Simulation summary

LAK on r²SCAN geometries run on amorphous InGaZnO4, Ga atom (bonded to 5 O; to 4 O without the defect; 2.59 Å from the defect) at an O vacancy holding one H (charge -1; as H on metal; the missing O was bonded to 1 In, 1 Ga and 1 Zn; nearest metals In at 1.5 Å, Ga at 1.6 Å, Ga at 2.6 Å, Ga at 3.5 Å and Ga at 3.6 Å) (remark: such values missed their lab check; a learned potential made the glass; the structure isn't a minimum in HSE06; metals trap two of the electrons, and in HSE06 such forms are almost never as stable as charge +1) finished: quadrupole interaction constant C_Q of the ⁷¹Ga nucleus = 30.5 MHz